{"compound": "K3Ta2NbO9", "space_group": "Cmmm", "method": "DFT-PBEsol", "minimum optical phonon frequency ω_min at the Γ point (imaginary modes negative) [1/cm]": -142.0, "mean electronic dielectric constant ε∞": 5.771, "n∞ (orientational average)": 2.402}
{"compound": "NbNi4Ga", "space_group": "C2/m", "system": "-1% biaxial strain in the (010) plane", "method": "DFT-PBEsol", "minimum optical phonon frequency ω_min at the Γ point (imaginary modes negative) [1/cm]": 123.6}
{"compound": "Na2TlAsSe4", "space_group": "I-42m", "method": "PET-OMat-S (machine-learned potential)", "average volume per atom [Å³/atom]": 30.6}
{"compound": "Ti2FeH2", "space_group": "I4/mmm", "method": "DFT-r2SCAN", "minimum optical phonon frequency ω_min at the Γ point (imaginary modes negative) [1/cm]": 195.5}
{"compound": "Cs2Pt3Te4", "space_group": "Fmmm", "method": "PET-MAD-S 1.6 (machine-learned potential)", "formation energy from the elements [eV per atom]": -0.73}
{"compound": "BaAgAuF6", "space_group": "C2", "method": "vdW-DF3-opt1", "remark": "doubtful: the gap is so narrow that the bands may be inverted", "electron effective mass m* [mₑ]": 1.31}
{"compound": "Be2Al2Si2P3N3", "space_group": "P1", "method": "DFT-PBEsol", "aggregate shear-wave velocity VS [km s⁻¹]": 5.172, "θD from the mean sound velocity [K]": 736.5}
{"compound": "fluorine (F)", "space_group": "P6_3/m", "system": "at 2 GPa", "method": "DFT (LDA)", "average volume per atom [Å³/atom]": 10.6}
{"compound": "MgGaTlSe2Te2", "space_group": "C2", "system": "+1.5% shear strain between [001] and [010]", "method": "AM05", "calculated band gap [eV]": 0.36}
{"compound": "MoAl4", "space_group": "R-3m", "method": "DFT-HSE06", "calculated band gap [eV]": 0.00}
{"compound": "MoPt2", "space_group": "Immm", "system": "-1.5% uniaxial strain along [100], other dimensions held", "method": "DFT-HSE06", "calculated band gap [eV]": 0.00}
{"compound": "Mo4Sn3PbO16", "space_group": "R3", "method": "DFT-PBEsol", "average volume per atom [Å³/atom]": 16.2}
{"compound": "ZnAs", "space_group": "Pbca", "system": "-2.4% uniaxial strain along [010], other dimensions held", "method": "DFT-PBEsol", "strain energy per atom [meV/atom]": 4.966, "uniaxial stress σ (positive in tension) [GPa]": -3.550}
{"compound": "Ta5Mo", "space_group": "P4/mmm", "method": "DFT-PBEsol", "average volume per atom [Å³/atom]": 17.2}
{"compound": "CsMg4P2As", "space_group": "P4/mmm", "method": "SG4", "electron effective mass m* [mₑ]": 0.33}
{"compound": "Be3ZnSeTe3", "space_group": "Pm", "system": "-1% biaxial strain in the (100) plane", "method": "DFT-r2SCAN", "remark": "without LO-TO splitting", "top zone-centre optical mode [1/cm]": 525}